DFT results

## Co (Fm-3m, No. 225), [11-2]-oriented open step edge on the (111) face, vicinal model: unreconstructed (132), single-height steps, terrace width = 4.9 Å
r2SCAN+rVV10 on rescaled PBEsol geometries results
remark: this method missed its lab check
E_step per period along the step: 815 meV
E_step per unit length: 190.0 meV/Å